## orthorhombic MgCaSi (Pnma, no. 62)
r2SCAN results
bulk modulus: 53 GPa

## CaPt4Sn12 (Im-3)
r2SCAN results
bulk modulus: 84 GPa

## triclinic C₂₁H₄₄LiN₃Si₂ (P1, no. 1)
r2SCAN+rVV10 results
bulk modulus: 9 GPa

## orthorhombic Al₂Zn₃Ca (Cmcm, no. 63)
r2SCAN results
bulk modulus: 65 GPa

## garnet-type In₂Ca₃Si₃O₁₂
r2SCAN results
bulk modulus: 143 GPa

## Cu4Au4Sn (I4/m)
r2SCAN results
bulk modulus: 121 GPa

## tetragonal Zn₃CuNi₂ (P4/mmm, no. 123)
r2SCAN results
bulk modulus: 155 GPa

## Ca5Y3Se8 (R-3m)
r2SCAN+rVV10 results
bulk modulus: 65 GPa

## orthorhombic WYN₃ (Cmcm, no. 63)
r2SCAN results
bulk modulus: 156 GPa

## HgZn3Te4 (Pmn21)
r2SCAN+rVV10 results
bulk modulus: 50 GPa

## monoclinic CuCoLa₂ (P2₁/m, no. 11)
r2SCAN results
bulk modulus: 43 GPa

## monoclinic C₃H₉Cl₄SSb (C2/c, no. 15)
r2SCAN+rVV10 results
bulk modulus: 14 GPa

## RbAu3Ga2 (Pnma)
r2SCAN results
bulk modulus: 67 GPa

## rhombohedral In₄La₂CaSr (R3̄m, no. 166)
r2SCAN results
bulk modulus: 43 GPa

## LaAu2 (P6/mmm)
r2SCAN results
bulk modulus: 84 GPa

## CrFe2PtN (P4/mmm)
r2SCAN results
bulk modulus: 182 GPa